Hf2Au2InGa (R3m) ((1,1) superlattice) was studied in DFT-HSE06, where its computed band gap equals 0.70 eV.
Within SevenNet-l3i5 (machine-learned potential), NdYGa4Sb2 (P4/mmm) ((1,1) superlattice) is found to have a volume of 23.3 Å³ per atom.
Within PBEsol+DMFT, V3Cr3Au2 (R32) ((1,1) superlattice) is found to have a largest lasting moment of a d shell in the paramagnet of 0.837 μB, a largest instantaneous moment of a d shell of 2.245 μB and a mass enhancement of the quasiparticles of 1.720.
BaSrAg4Al2 (C2/m) (2 + 2 superlattice) was studied in DFT-r2SCAN, where its volume equals 25.1 Å³ per atom.